PBEsol+DMFT predicts that the (1 1 0) face of Pd3CuZn (Cmcm) (7.9 Å film) (remark: doubtful: differences from other cells or methods may come from unequal k-meshes, smearings or other settings) has a mass enhancement of the quasiparticles of 1.002.
PBEsol+DMFT gives Zr4MoC4 (I4/m) (remark: doubtful: differences from other cells or methods may come from unequal k-meshes, smearings or other settings) a mass enhancement of the quasiparticles of 1.060.